Relaxed structures from a DFT study of Mg on Ga's site at the Ga core of the 30° Shockley partial in GaSb (F-43m)

They can include metastable forms and reference structures, such as a clean host or a free molecule. Learned potentials proposed many of the starting structures, and made any amorphous part.

The defect in the dipole's cell (Ga287MgSb288, charge +1), relaxed in r2SCAN:
576
Lattice="23.1983 -21.2788 1.0439 21.9976 21.2788 -0.9209 0 0 17.3492" pbc="T T T"
Sb 13.517 10.179 -0.391
Ga 16.043 11.058 -0.252
Ga 31.075 11.064 -0.303
Sb 18.606 6.634 -0.196
Sb 26.13 6.625 -0.156
Ga 21.114 7.514 -0.159
Ga 28.62 7.513 -0.215
Sb 21.084 10.168 -0.177
Sb 28.591 10.162 -0.222
Ga 23.588 11.049 -0.169
Sb 16.061 13.72 -0.23
Ga 26.089 14.589 -0.164
Sb 23.71 3.084 -0.07
Ga 18.673 3.983 -0.123
Ga 26.199 3.973 -0.098
Sb 23.59 13.705 -0.135
Ga 18.582 14.6 -0.147
Sb 26.121 17.244 -0.088
Sb 18.642 17.262 -0.06
Ga 21.166 18.147 -0.032
Sb 21.352 -0.449 0.082
Ga 23.844 0.433 0.07
Ga 16.462 0.45 0.062
Sb 14.019 -0.482 0.151
Ga 14.037 -3.143 0.304
Ga 29.068 -3.109 0.268
Sb 34.099 -3.927 0.351
Ga 11.609 -6.822 0.5
Ga 34.165 -6.587 0.513
Sb 11.628 -4.211 0.508
Sb 9.08 -7.583 0.645
Ga 6.607 -3.13 0.771
Mg 36.708 -3.124 0.883
Sb 6.646 -0.453 0.931
Ga 4.209 0.479 1.042
Sb 44.575 -0.462 1.185
Ga 42.093 0.441 1.247
Sb 37.137 -0.398 1.296
Sb 4.567 3.119 1.3
Ga 7.123 3.985 1.372
Sb 7.181 6.646 1.476
Ga 37.384 4.109 1.569
Sb 37.373 6.738 1.638
Ga 34.889 0.767 1.743
Ga 9.718 7.495 1.691
Ga 12.256 11.105 1.746
Sb 12.361 3.043 1.829
Sb 34.862 3.35 1.797
Ga 32.366 7.559 1.815
Sb 32.347 10.2 1.838
Ga 14.867 3.975 1.949
Sb 14.812 6.634 1.861
Sb 29.887 6.648 1.947
Sb 17.311 10.172 1.93
Sb 10.365 -0.672 2.002
Ga 29.931 3.998 1.992
Sb 22.373 6.625 2.018
Ga 17.33 7.515 1.955
Ga 24.872 7.508 2.01
Sb 24.84 10.16 1.995
Ga 27.337 11.041 1.954
Ga 19.824 11.054 1.988
Sb 19.838 13.712 2.021
Sb 27.331 13.69 1.984
Ga 22.347 14.596 2.044
Sb 19.945 3.089 2.069
Sb 27.462 3.084 2.077
Ga 22.444 3.973 2.083
Sb 22.401 17.253 2.127
Ga 24.907 18.149 2.107
Sb 25.155 -0.454 2.231
Sb 32.63 -0.448 2.22
Ga 20.101 0.442 2.246
Ga 27.653 0.433 2.197
Ga 22.77 -17.265 2.342
Sb 17.613 -0.449 2.29
Ga 12.735 0.437 2.262
Sb 20.264 -18.167 2.37
Sb 22.836 -14.608 2.424
Ga 25.348 -13.725 2.437
Ga 22.836 -6.637 2.439
Sb 22.773 -3.984 2.373
Ga 17.755 -3.101 2.395
Ga 25.275 -3.107 2.38
Ga 17.874 -13.682 2.482
Sb 25.371 -11.066 2.471
Sb 17.862 -11.039 2.515
Ga 20.362 -10.164 2.469
Ga 27.886 -10.19 2.518
Sb 20.334 -7.514 2.454
Sb 27.88 -7.528 2.494
Ga 15.316 -6.657 2.534
Sb 15.274 -4.005 2.481
Sb 30.341 -3.981 2.493
Ga 32.871 -3.124 2.513
Ga 30.4 -6.65 2.572
Ga 10.336 -3.26 2.613
Sb 32.943 -11.105 2.683
Ga 12.85 -10.211 2.658
Sb 12.835 -7.572 2.692
Sb 35.479 -7.493 2.722
Ga 7.824 -6.711 2.827
Sb 7.842 -4.07 2.885
Ga 38.026 -6.653 2.997
Ga 8.107 0.452 2.99
Sb 38.11 -4.009 3.097
Ga 40.612 -3.148 3.196
Sb 3.046 -0.461 3.215
Ga 0.573 0.454 3.277
Sb 40.805 -0.464 3.395
Ga 38.37 0.566 3.455
Sb 8.433 3.066 3.527
Sb 38.549 3.198 3.735
Ga 36.128 7.569 3.839
Ga 11 3.88 3.921
Sb 10.996 6.569 3.892
Sb 13.517 10.177 3.944
Ga 33.575 4.127 4
Sb 33.615 6.75 3.992
Ga 13.515 7.498 4.003
Ga 31.091 11.061 4.023
Sb 18.6 6.626 4.14
Ga 28.627 7.523 4.121
Sb 28.597 10.172 4.112
Ga 16.046 11.041 4.095
Sb 16.067 13.701 4.121
Sb 16.153 3.089 4.161
Sb 31.162 3.125 4.183
Ga 18.667 3.972 4.216
Ga 26.201 3.975 4.237
Sb 26.138 6.627 4.176
Ga 21.109 7.509 4.178
Sb 21.086 10.165 4.157
Ga 23.592 11.049 4.167
Sb 23.603 13.707 4.198
Ga 18.584 14.593 4.195
Ga 26.106 14.595 4.17
Sb 26.158 17.254 4.244
Sb 23.714 3.085 4.261
Sb 18.67 17.254 4.3
Ga 21.179 18.149 4.321
Sb 21.398 -0.453 4.399
Sb 28.877 -0.463 4.414
Ga 16.296 0.446 4.428
Ga 23.883 0.436 4.381
Ga 31.344 0.484 4.361
Sb 24 -18.162 4.503
Ga 26.523 -17.263 4.52
Ga 21.51 -3.104 4.53
Sb 13.794 -0.476 4.543
Ga 19.062 -17.237 4.562
Sb 19.095 -14.587 4.639
Sb 26.596 -14.607 4.61
Ga 21.598 -13.709 4.602
Sb 21.606 -11.054 4.636
Ga 24.113 -10.178 4.636
Sb 24.093 -7.522 4.619
Ga 26.605 -6.651 4.648
Ga 19.078 -6.642 4.624
Sb 19.018 -3.99 4.561
Sb 26.539 -3.992 4.576
Ga 14.01 -3.124 4.643
Ga 29.049 -3.119 4.625
Ga 29.121 -13.731 4.677
Sb 29.156 -11.067 4.701
Ga 16.609 -10.176 4.697
Sb 16.583 -7.529 4.688
Sb 14.119 -11.078 4.792
Ga 31.682 -10.192 4.824
Sb 31.695 -7.515 4.77
Ga 11.546 -6.646 4.845
Sb 34.245 -3.911 4.77
Ga 34.22 -6.6 4.867
Sb 11.524 -3.978 4.858
Sb 9.073 -7.572 4.977
Ga 6.668 -3.144 5.101
Ga 36.825 -3.153 5.23
Sb 6.913 -0.478 5.207
Ga 4.413 0.451 5.332
Sb 44.489 -0.458 5.536
Sb 37.106 -0.468 5.585
Ga 42.007 0.456 5.603
Sb 4.596 3.108 5.626
Ga 7.139 3.978 5.69
Sb 7.192 6.641 5.801
Ga 37.372 4.112 5.946
Sb 37.364 6.738 6.003
Ga 9.725 7.493 6.021
Ga 34.855 0.709 6.104
Ga 12.26 11.086 6.089
Sb 12.324 3.023 6.186
Sb 34.865 3.304 6.157
Sb 14.801 6.615 6.203
Ga 32.353 7.575 6.185
Sb 32.342 10.211 6.182
Ga 14.85 3.95 6.293
Sb 29.876 6.654 6.29
Ga 17.324 7.495 6.296
Ga 24.875 7.504 6.344
Sb 17.314 10.152 6.268
Sb 24.842 10.155 6.33
Ga 19.828 11.042 6.324
Ga 27.337 11.035 6.292
Sb 27.327 13.684 6.326
Sb 19.951 3.087 6.402
Sb 27.444 3.087 6.419
Ga 22.448 3.972 6.418
Ga 29.91 4.006 6.355
Sb 22.377 6.623 6.351
Sb 19.847 13.701 6.354
Ga 22.357 14.591 6.375
Ga 24.928 18.156 6.434
Ga 20.127 0.44 6.54
Sb 22.426 17.249 6.46
Sb 17.646 -0.455 6.559
Sb 25.11 -0.46 6.578
Sb 32.59 -0.463 6.583
Ga 27.591 0.435 6.556
Sb 20.253 -18.161 6.718
Ga 22.764 -17.262 6.684
Sb 22.763 -3.989 6.716
Ga 17.755 -3.106 6.717
Ga 25.263 -3.111 6.723
Sb 22.83 -14.606 6.765
Ga 17.869 -13.689 6.828
Ga 25.341 -13.719 6.777
Sb 25.369 -11.062 6.808
Ga 20.358 -10.169 6.811
Sb 20.327 -7.518 6.798
Sb 27.881 -7.528 6.832
Ga 22.829 -6.642 6.781
Sb 15.275 -4.01 6.799
Sb 30.361 -3.987 6.825
Ga 12.573 0.421 6.763
Sb 17.857 -11.044 6.86
Ga 27.887 -10.189 6.859
Ga 15.321 -6.661 6.858
Ga 30.402 -6.654 6.914
Ga 32.898 -3.123 6.89
Sb 32.945 -11.106 7.02
Ga 12.849 -10.216 6.961
Sb 12.838 -7.578 6.955
Sb 35.474 -7.514 7.083
Ga 10.309 -3.257 7.137
Ga 7.82 -6.723 7.17
Ga 38.005 -6.659 7.319
Sb 7.821 -4.085 7.256
Sb 38.043 -3.987 7.441
Ga 40.591 -3.124 7.505
Sb 3.095 -0.452 7.47
Ga 0.616 0.457 7.547
Ga 7.94 0.478 7.493
Sb 10.293 -0.666 7.75
Sb 40.733 -0.452 7.761
Ga 38.243 0.492 7.895
Sb 8.396 3.089 7.882
Sb 38.518 3.147 8.091
Sb 10.987 6.577 8.234
Ga 36.106 7.592 8.196
Ga 10.98 3.892 8.27
Sb 33.612 6.716 8.333
Ga 13.512 7.495 8.342
Sb 13.519 10.171 8.286
Ga 33.594 4.077 8.384
Ga 16.046 11.044 8.418
Ga 31.074 11.065 8.362
Sb 16.072 13.71 8.441
Sb 16.173 3.084 8.497
Sb 31.154 3.126 8.522
Sb 18.612 6.623 8.475
Sb 26.127 6.624 8.517
Ga 21.118 7.508 8.514
Ga 28.617 7.515 8.469
Sb 21.091 10.161 8.495
Sb 28.59 10.163 8.453
Ga 23.595 11.044 8.504
Sb 23.598 13.699 8.536
Ga 18.594 14.591 8.521
Ga 26.095 14.587 8.508
Sb 23.705 3.083 8.603
Ga 18.678 3.974 8.55
Ga 26.192 3.974 8.585
Sb 26.132 17.242 8.584
Sb 18.661 17.252 8.608
Ga 21.183 18.151 8.637
Sb 21.347 -0.451 8.748
Sb 28.845 -0.465 8.737
Ga 16.466 0.448 8.735
Ga 23.838 0.432 8.73
Ga 31.298 0.484 8.706
Sb 24.012 -18.162 8.831
Ga 26.534 -17.266 8.845
Sb 14.022 -0.483 8.825
Ga 19.03 -17.259 8.908
Sb 26.601 -14.61 8.937
Ga 21.587 -13.72 8.943
Sb 18.999 -3.986 8.9
Sb 26.543 -3.997 8.908
Ga 21.49 -3.102 8.867
Sb 19.082 -14.604 8.983
Ga 29.128 -13.742 9.008
Sb 21.602 -11.065 8.974
Sb 29.157 -11.075 9.037
Ga 16.596 -10.174 9.038
Ga 24.11 -10.184 8.975
Sb 16.567 -7.525 9.029
Sb 24.092 -7.528 8.955
Ga 26.602 -6.654 8.985
Ga 19.062 -6.638 8.964
Ga 14.037 -3.143 8.978
Ga 29.055 -3.117 8.958
Sb 14.094 -11.044 9.136
Sb 31.69 -7.518 9.114
Sb 34.231 -3.908 9.141
Ga 31.682 -10.196 9.163
Ga 11.609 -6.823 9.173
Ga 34.213 -6.597 9.218
Sb 11.628 -4.211 9.181
Sb 9.079 -7.582 9.313
Ga 6.616 -3.13 9.443
Ga 36.78 -3.048 9.593
Sb 6.649 -0.454 9.599
Ga 4.213 0.48 9.708
Sb 44.574 -0.457 9.835
Ga 42.093 0.448 9.898
Sb 36.918 -0.395 10.05
Sb 4.57 3.119 9.973
Ga 7.125 3.985 10.045
Sb 7.181 6.645 10.151
Ga 37.316 4.07 10.298
Sb 37.356 6.706 10.333
Ga 9.719 7.492 10.366
Ga 12.259 11.083 10.429
Sb 12.362 3.041 10.504
Sb 34.834 3.227 10.526
Sb 14.814 6.629 10.536
Ga 32.343 7.592 10.504
Sb 32.337 10.224 10.512
Ga 14.869 3.971 10.623
Sb 29.878 6.646 10.629
Ga 17.335 7.501 10.624
Sb 17.32 10.155 10.593
Ga 27.337 11.042 10.631
Sb 10.365 -0.673 10.676
Sb 19.946 3.088 10.747
Ga 29.927 3.994 10.715
Sb 22.375 6.624 10.694
Ga 24.873 7.506 10.688
Sb 24.842 10.158 10.671
Ga 19.831 11.047 10.658
Sb 19.847 13.704 10.691
Sb 27.331 13.691 10.66
Ga 22.355 14.592 10.713
Sb 27.451 3.088 10.758
Ga 22.444 3.971 10.762
Sb 22.416 17.249 10.792
Ga 24.918 18.149 10.776
Sb 25.108 -0.46 10.907
Sb 32.511 -0.45 10.874
Ga 12.736 0.436 10.937
Ga 20.108 0.441 10.922
Ga 27.586 0.436 10.89
Sb 20.264 -18.167 11.048
Ga 22.77 -17.266 11.014
Sb 22.756 -3.991 11.043
Ga 25.253 -3.113 11.049
Sb 17.618 -0.448 10.965
Sb 22.834 -14.611 11.099
Ga 25.346 -13.728 11.111
Sb 25.367 -11.071 11.145
Ga 20.352 -10.174 11.144
Sb 20.325 -7.523 11.128
Ga 22.826 -6.644 11.113
Ga 17.755 -3.1 11.07
Ga 17.853 -13.699 11.167
Sb 17.853 -11.052 11.192
Ga 27.883 -10.195 11.193
Sb 27.872 -7.536 11.169
Ga 15.315 -6.654 11.209
Sb 15.274 -4.002 11.156
Sb 30.342 -3.994 11.163
Ga 32.854 -3.08 11.231
Ga 12.846 -10.203 11.339
Ga 30.388 -6.655 11.255
Ga 10.338 -3.26 11.288
Ga 34.807 0.705 11.341
Sb 32.943 -11.108 11.361
Sb 12.834 -7.565 11.368
Sb 35.48 -7.517 11.42
Ga 7.824 -6.71 11.498
Ga 38.015 -6.669 11.643
Sb 7.844 -4.069 11.56
Sb 38.07 -4.004 11.712
Ga 8.104 0.45 11.664
Ga 40.619 -3.136 11.831
Sb 3.05 -0.461 11.878
Ga 0.579 0.454 11.935
Sb 40.882 -0.476 12.056
Ga 38.417 0.396 12.146
Sb 8.432 3.063 12.201
Sb 38.544 3.088 12.396
Ga 36.108 7.579 12.516
Ga 10.999 3.877 12.596
Sb 10.996 6.566 12.567
Sb 13.519 10.167 12.625
Ga 33.621 4.177 12.682
Sb 33.591 6.785 12.664
Ga 13.516 7.491 12.679
Ga 16.05 11.028 12.745
Ga 31.084 11.075 12.701
Sb 16.154 3.089 12.837
Sb 18.6 6.627 12.817
Ga 28.625 7.527 12.801
Sb 21.086 10.166 12.835
Sb 28.595 10.176 12.791
Ga 23.592 11.05 12.843
Sb 16.078 13.681 12.762
Ga 26.105 14.597 12.846
Sb 23.712 3.086 12.943
Sb 31.207 3.094 12.852
Ga 18.668 3.973 12.894
Ga 26.199 3.975 12.921
Sb 26.137 6.628 12.856
Ga 21.11 7.51 12.854
Sb 23.602 13.708 12.874
Ga 18.59 14.585 12.86
Sb 18.669 17.244 12.945
Sb 26.155 17.255 12.921
Ga 31.271 0.415 13.043
Ga 21.178 18.143 12.972
Sb 21.395 -0.452 13.085
Sb 28.805 -0.462 13.09
Ga 16.3 0.447 13.104
Ga 23.878 0.437 13.074
Sb 24.003 -18.163 13.173
Ga 19.027 -17.266 13.235
Ga 26.525 -17.264 13.193
Sb 19.018 -3.989 13.237
Sb 26.514 -4.005 13.236
Ga 21.509 -3.103 13.208
Sb 13.797 -0.474 13.218
Sb 19.087 -14.61 13.312
Sb 26.597 -14.608 13.283
Ga 21.588 -13.722 13.276
Sb 21.598 -11.066 13.309
Ga 24.105 -10.187 13.309
Sb 24.082 -7.532 13.291
Ga 26.591 -6.66 13.319
Ga 19.078 -6.64 13.3
Ga 14.012 -3.121 13.319
Ga 29.009 -3.113 13.275
Ga 29.121 -13.731 13.352
Sb 29.156 -11.067 13.375
Ga 16.608 -10.172 13.372
Sb 16.584 -7.526 13.363
Sb 31.698 -7.513 13.444
Sb 14.119 -11.071 13.467
Ga 31.683 -10.19 13.501
Ga 11.545 -6.64 13.522
Ga 34.219 -6.577 13.548
Sb 11.524 -3.973 13.535
Sb 34.247 -3.888 13.452
Sb 9.069 -7.561 13.654
Ga 6.667 -3.146 13.777
Ga 36.849 -3.125 13.895
Sb 6.907 -0.479 13.882
Ga 34.907 0.682 13.869
Ga 4.404 0.45 14.007
Sb 44.529 -0.466 14.203
Sb 37.199 -0.484 14.329
Ga 42.063 0.447 14.273
Sb 4.592 3.106 14.301
Ga 7.136 3.975 14.364
Sb 7.19 6.639 14.475
Ga 37.349 4.088 14.567
Sb 37.368 6.719 14.654
Ga 9.723 7.491 14.695
Sb 34.888 3.195 14.754
Ga 32.342 7.602 14.85
Ga 12.255 11.095 14.761
Sb 12.323 3.024 14.861
Sb 14.8 6.616 14.881
Sb 17.308 10.164 14.94
Sb 32.337 10.232 14.86
Ga 14.849 3.951 14.969
Ga 29.935 3.992 14.991
Sb 22.376 6.626 15.03
Sb 29.88 6.647 14.962
Ga 17.322 7.504 14.969
Ga 24.874 7.507 15.022
Sb 24.839 10.158 15.009
Ga 19.823 11.048 14.999
Ga 27.335 11.039 14.97
Sb 19.84 13.707 15.033
Sb 27.324 13.687 15.005
Sb 32.752 -0.401 15.123
Sb 19.95 3.091 15.082
Sb 27.46 3.087 15.096
Ga 22.447 3.974 15.097
Ga 22.35 14.595 15.05
Sb 22.409 17.252 15.132
Ga 24.915 18.156 15.109
Sb 17.647 -0.453 15.239
Ga 20.127 0.443 15.224
Sb 25.115 -0.457 15.274
Ga 27.597 0.436 15.255
Sb 20.261 -18.166 15.382
Ga 22.766 -17.263 15.354
Sb 22.832 -14.608 15.436
Ga 25.341 -13.72 15.45
Sb 22.766 -3.988 15.391
Ga 17.758 -3.104 15.395
Ga 25.266 -3.11 15.396
Ga 12.571 0.421 15.438
Ga 17.864 -13.692 15.493
Sb 25.366 -11.064 15.481
Sb 17.859 -11.046 15.531
Ga 20.358 -10.169 15.484
Ga 27.883 -10.19 15.531
Sb 20.329 -7.518 15.473
Sb 27.875 -7.53 15.501
Ga 15.322 -6.657 15.533
Ga 22.83 -6.641 15.456
Sb 15.278 -4.006 15.475
Sb 30.317 -3.98 15.456
Ga 32.81 -3.059 15.503
Ga 12.848 -10.207 15.632
Sb 12.839 -7.571 15.63
Ga 30.392 -6.646 15.578
Sb 32.944 -11.11 15.695
Sb 35.48 -7.509 15.753
Ga 10.306 -3.256 15.814
Ga 7.817 -6.722 15.851
Sb 7.818 -4.084 15.936
Ga 38.032 -6.682 15.952
Sb 38.082 -4.056 16.033
Ga 40.588 -3.156 16.148
Sb 3.093 -0.453 16.154
Ga 0.613 0.452 16.236
Ga 7.935 0.477 16.169
Sb 10.289 -0.665 16.425
Sb 40.825 -0.479 16.425
Ga 38.39 0.523 16.503
Sb 8.393 3.088 16.557
Sb 38.552 3.172 16.709
Ga 36.118 7.597 16.839
Ga 10.977 3.893 16.945
Ga 33.622 4.077 16.924
Sb 10.986 6.578 16.908
Sb 33.626 6.717 16.971
Ga 13.51 7.502 17.017
Sb 16.171 3.086 17.173
Sb 31.188 3.124 17.172
Ga 31.446 0.482 17.283
Sb 28.949 -0.452 17.4
Sb 24.007 -18.165 17.506
Ga 26.529 -17.27 17.521
Ga 21.499 -3.1 17.545
Ga 19.054 -17.241 17.571
Sb 19.097 -14.59 17.648
Sb 26.596 -14.615 17.612
Ga 21.598 -13.71 17.615
Sb 21.61 -11.055 17.647
Ga 24.116 -10.176 17.648
Sb 24.1 -7.521 17.63
Ga 19.066 -6.635 17.639
Sb 19.006 -3.983 17.576
Sb 26.554 -3.986 17.582
Ga 29.121 -13.75 17.682
Sb 29.146 -11.087 17.709
Ga 16.6 -10.17 17.707
Sb 16.57 -7.522 17.702
Ga 26.611 -6.644 17.657
Sb 14.099 -11.04 17.801
Ga 31.666 -10.212 17.834
Sb 31.669 -7.544 17.775
